{"compound": "AlGa4Pd", "space_group": "I4/mcm", "system": "substitutional Cd on the Al site (Cd(Al)), 25% Cd", "method": "HISS", "remark": "doubtful", "density of states within about 0.4 eV of the Fermi energy [states/eV per atom]": 0.234}
{"compound": "Y5Sb3", "space_group": "P6_3/mcm", "system": "neutral Y-site vacancy (V(Y)) (15-fold site), 32-atom cell", "method": "r2SCAN+SOC", "density of states within about 0.4 eV of the Fermi energy [states/eV per atom]": 0.753}
{"compound": "WTi", "space_group": "Pmmn", "method": "optB88-vdW", "density of states within about 0.4 eV of the Fermi energy [states/eV per atom]": 1.234}
{"compound": "Cu13Au2", "space_group": "P-1", "method": "DFT (LDA)", "density of states within about 0.4 eV of the Fermi energy [states/eV per atom]": 0.284}
{"compound": "Mg4BaGe3", "space_group": "P4/mmm", "system": "neutral Mg-site vacancy (V(Mg)), 32-atom cell", "method": "BEEF-vdW", "density of states within about 0.4 eV of the Fermi energy [states/eV per atom]": 0.234}
{"compound": "Pd6CuAg3Sb2", "space_group": "Cm", "method": "DFT-HSE06", "remark": "doubtful: it relaxed to a cell whose proportions differ from the given one's by over 8%", "density of states within about 0.4 eV of the Fermi energy [states/eV per atom]": 0.322}
{"compound": "MAX-phase AlTi2N", "system": "substitutional Pb on the Ti site (Pb(Ti)), 1 in 16", "method": "DFT-HSE06", "density of states within about 0.4 eV of the Fermi energy [states/eV per atom]": 0.322}
{"compound": "TaNbW4", "space_group": "P-3m1", "method": "optB88-vdW", "density of states within about 0.4 eV of the Fermi energy [states/eV per atom]": 0.492}